With r²SCAN+rVV10, we obtain for CrTeBr (No. 156) a nearest neighbours (Cr–Br) of 2.65 Å and a nearest neighbours (Cr–Te) of 2.68 Å.
With DFT (r2SCAN), we obtain for a neutral vacant Ni site (VNi) in Ni2MnAl (No. 225) (nickel chemical potential at its upper limit) a unrelaxed formation energy of 1.21 eV and a change of net moment of -0.4 μB.
With DFT (r2SCAN), we obtain for an isolated Bi solute atom in AlB2-type TiB2 (remark: it replaces Ti; with a chemical potential of -3.35 eV for the replaced atom) a heat of solution from its element of 7.62 eV.
With DFT (r2SCAN), we obtain for the TiWCu(101) surface (No. 129) (terminated by WCu over Ti) a tensile surface stress averaged over directions of 2.3 N/m.
Calculations on S on the Hg site (SHg) in Ag2HgSiS4 (No. 31) (under the most favorable growth conditions for the defect) with r²SCAN with HSE06 band edges (remark: further charges may be stable) yield a formation energy with Fermi level at valence band top (charge +2) of 1.59 eV, a formation energy with Fermi level at valence band top (charge +1) of 1.58 eV and a formation energy with Fermi level at valence band top (charge 0) of 1.33 eV.
With r²SCAN+U, we obtain for the Sr2La2Cr3MoO12(001) surface (No. 12) (terminated by half a plane of Cr over O) a surface energy of 2.09 J/m2.
With hybrid DFT (HSE06), we obtain for the Ca3Mg2Cu2Sb4(0001) surface (No. 164) (terminated by Mg over Sb, from the bulk band edges) an electron affinity of 2.29 eV.
Calculations on the beta-NaAlO2(110) surface (terminated by NaO over Na) with DFT (r2SCAN) yield an outer atoms move out from slab middle (Na) of 0.29 Å and an outer atoms move out from slab middle (O) of 0.05 Å.
Calculations on a randomly substituted solid solution of GaPAs (As content 25.5%) (No. 216) with hybrid DFT (HSE06) yield a calculated band gap with spin-orbit coupling of 2.11 eV, a calculated least direct gap of 2.40 eV and a calculated gap bowing of 0.20 eV.
Calculations on the Heusler Co2TiAl(111) surface (terminated by Ti over Co and, on the other side, terminated by Co over Al) with DFT (r2SCAN) yield a mean surface energy of 2.86 J/m² and a mean tensile surface stress averaged over directions of 2.1 N/m.
With DFT (r2SCAN), we obtain for the (001) surface of Bi2PdO4 (P4/ncc) (ending in PdO4 over 4 Bi) a tensile surface stress averaged over directions of 0.8 N/m.
Calculations on a neutral vacant B site (VB) in Fe5Si2B (No. 140) (boron chemical potential at its upper limit) with DFT (r2SCAN) yield a unrelaxed formation energy of 1.53 eV and a change of net moment of 0.0 μB.